First-principles data

compound & case & method & remark & result \\
\hline
hydroxyl-terminated monoclinic HfO2(-111) with 2.3 terminal and 2.3 bridged OH per nm² & band of the bend of OH bonded to two Hf (the highest in wavenumber of 4 such; one mode per cell) at the reacting site before the step (O)2HfCl2* + H2O → (O)2HfCl(OH)* + HCl (earlier: HfCl4 binds at O-H and loses Cl as HCl, then the grafted group loses Cl as HCl to another O-H), 1.3 nm² supercell & DFT-PBEsol & not checked against measurements; rough, from few k-points & I_IR per cell (in-plane, x + y) 91 km/mol \\
(0001)-oriented β-Si3N4 with 6.0 NH2 and 6.0 NH surface species per nm² & band of the N-H stretch of weakly hydrogen-bonded NH bonded to two Si (one mode per cell) at the reacting site after the step N-MoF5* + N2H4 → N-MoF4(NHNH2)* + HF (earlier: MoF6 binds at N-H and loses F as HF; one surface proton had also moved), 1.5 nm² supercell & DFT-PBEsol & not checked against measurements; the product may have lower forms & integrated IR absorption intensity per cell, polarised along the surface normal 10 km/mol \\
amorphous SiO2 with 4.1 OH/nm² & band of the symmetric C-H stretch of CH2 bonded to C and Si (one mode per cell) at the reacting site after the step O-H* + Si(nPr)(OMe)3 → O-Si(nPr)(OMe)2* + MeOH, 1.5 nm² supercell & rev-vdW-DF2 & not checked against measurements; one small patch, and a learned potential made the glass; the product may have lower forms & integrated IR absorption intensity per cell, polarised along the surface normal 0.0 km/mol \\
H/Si(100)-(2×1) at 1 ML coverage (one H on each dimerized Si) & band of the twist of CH2 bonded to two C (one mode per cell) at the reacting site after the step Si-H* + Si(nPr)(OMe)3 → Si-Si(nPr)(OMe)2* + MeOH, 1.2 nm² supercell & DFT-PBEsol & not checked against measurements; the product may have lower forms & integrated IR absorption intensity per cell, polarised along the surface normal 0.0 km/mol \\
(0001)-oriented α-Al2O3 with a hydroxylated surface (15.3 bridging OH sites/nm²) & band of the Si-O stretch of O bonded to two Al and Si (mixed with the skeletal bend at Si bonded to three C and O; one mode per cell) at the reacting site after the step O-H* + SiMe3(NMe2) → O-SiMe3* + HNMe2, 1.4 nm² supercell & DFT-PBEsol & not checked against measurements; the product may have lower forms; rough, from few k-points & I_IR per cell (in-plane, x + y) 20 km/mol \\
clean Mo(110) & band of the twist of CH2 bonded to C and S (mixed with the rock of CH3 bonded to C; one mode per cell) at the reacting site after the step EtSH → SEt* + H* (EtSH dissociates at a bond to H), 1.1 nm² supercell & r²SCAN+rVV10 & not checked against measurements; the product may have lower forms & integrated IR absorption intensity per cell, polarised along the surface normal 0.5 km/mol \\
H/Ge(100)-(2×1) at 1 ML coverage (one H on each dimerized Ge) & band of the symmetric C-H stretch of CH3 bonded to N (the lower in wavenumber of 2 such; 2 modes per cell) at the reacting site after the step Ge-H* + Hf(NEtMe)4 → Ge-Hf(NEtMe)3* + HNEtMe, 1.3 nm² supercell & DFT-PBEsol & not checked against measurements; the product may have lower forms; rough, from few k-points & I_IR per cell (in-plane, x + y) 39 km/mol \\
clean GaN(10-10) & band of the antisymmetric Ga-N stretch of NH bonded to three Ga (mixed with the skeletal bend at NH bonded to three Ga; 2 modes per cell) at the reacting site after the step H2O(g) → OH* + H* (at two bonded surface atoms (bare Ga and bare N)), 1.3 nm² supercell & DFT-PBEsol & not checked against measurements; the product may have lower forms; less sure, as it couples to atoms that were held & integrated IR absorption intensity per cell, polarised along the surface normal 0.4 km/mol \\
diamond(111), with one H on each top C atom & band of the C-H stretch of CH bonded to three C (one mode per cell) at the reacting site before the step C-H* + HfCl4 → C-HfCl3* + HCl, 0.9 nm² cell & DFT-PBEsol & not checked against measurements & integrated IR absorption intensity per cell, polarised along the surface normal 13 km/mol \\
AlN(0001) with 0.75 ML OH and 0.25 ML H2O on the top-layer Al atoms & band of the Al-O stretch of OH bonded to Al (mixed with the motion of the slab's own bonds; 8 modes per cell), 1.0 nm² supercell & r²SCAN+rVV10 & not checked against measurements; the slab has an unscreened polarization field; noisy force constants & integrated IR absorption intensity per cell, polarised along the surface normal 7.4 km/mol \\
ZrO2(-111) (monoclinic, hydroxylated, 4.5 bridging OH/nm²) & band of the bend of OH bonded to Hf and Zr (mixed with the Hf-O stretch of OH bonded to Hf and Zr; the 3rd highest in wavenumber of 3 such; one mode per cell) at the reacting site after the step O-H* + HfCl4 → O-HfCl3* + HCl, 1.3 nm² supercell & DFT-PBEsol & not checked against measurements; the product may have lower forms & integrated IR absorption intensity per cell, polarised along the surface normal 29 km/mol \\